Al2BiP (#122) (carriers: holes, per-atom: 0.1) was studied in r2SCAN, where its r2SCAN-calculated critical temperature for superconductivity at a hole doping level of 0.1 per atom equals 11.0 K, its anisotropic Tc at a doping of 0.1 holes per atom (r2SCAN) equals 11.4 K, its electron-phonon coupling strength calculated with r2SCAN at a hole concentration of 0.1 per atom equals 1.44 and its ω_log (r2SCAN, 0.1 holes/atom) equals 7.6 meV.
AlS (aluminum monosulfide) (#44) was studied in r2SCAN, where its ρ equals 2.09 g/cm^3, its decomposition energy (negative if stable) equals 74 meV per atom and its atomisation energy per atom equals 4.24 eV per atom.
Within r2SCAN+rVV10, La8Mg2P3S6 (P-3m1) is found to have a ρ of 4.84 g/cm^3, a decomposition energy (negative if stable) of 86 meV per atom, an atomisation energy per atom of 5.51 eV per atom and a total density of states (TDOS) at EF of 0.34 per eV per atom.
Within r2SCAN, Ti2TaO2N3 (#63) (temperature: 300) is found to have a lattice thermal conductivity along the c axis at 300 K (BTE, r2SCAN) of 11.27 W m-1 K-1.